DFT results

Compound & Symmetry & Functional & Bulk modulus [GPa] \\
\hline
ScLiAlSn & Pmmm & DFT-PBEsol & 66 \\
Sc₂OsPd & P4/mmm & DFT-HSE06 & 141 \\
Hg₂Sn₂STe₃ & Pmmm & PET-OMAD-S (machine-learned potential) & 51 \\
Sc₂CdGa₂ & P4/mbm & HISS & 83 \\
SrCaS₂O₈ & R-3 & DFT-r2SCAN & 60 \\
LiYPo₂ & R-3m & DFT-PBEsol & 34 \\
Sr2AsI & R-3m & DFT-PBEsol & 29 \\
Mn₂VS₄ & C2/m & SevenNet-0 (machine-learned potential) & 56 \\